Simulation summary

CaMgSn2N4 (R-3m, no. 166), substitutional aluminum impurity at the tin site (AlSn) by r²SCAN+rVV10, against HSE06's band edges => Al's acceptor level above the valence-band top 0.42 eV, defect's deepest level, from the nearer band edge 0.42 eV
magnesium tin nitride (R-3m, no. 166), substitutional aluminum impurity at the tin site (AlSn) by r²SCAN+rVV10, against HSE06's band edges => Al's acceptor level above the valence-band top 0.41 eV, defect's deepest level, from the nearer band edge 0.41 eV